DFT results

r2SCAN+rVV10 gives the etch step (*O)3SiF + H2O(g) → (*O)2SiF(OH) + *OH (H2O breaking the Si-O back bond; once the site has reacted with 1 HF) on bare (0001) surface of α-quartz SiO2, capped by siloxane (Si–O–Si) bridges (1.44 nm² cell) (remark: charges from the smooth valence density) a Bader charge of the reacting Si atom at the transition state of 3.27 e and a Bader charge of the reacting H atom at the transition state of 0.66 e.